Within r2SCAN, interstitial H in alpha-Al2O3 (R-3c) (charge -1, S6 symmetry) is found to have a mean distance from H to 2 Al neighbours (for the defect's H) of 1.652 Å and a net spin moment of 0 μB.
Interstitial H next to interstitial N in wurtzite AlN (P63mc) (charge -2, Cs symmetry) was studied in r2SCAN, where its mean distance from H to 2 Al neighbours (for the defect's H, 72-site cell, one k-point) equals 1.755 Å, its bond length N-N (at the defect, 72-site cell, one k-point) equals 1.546 Å and its net spin moment equals 0 μB.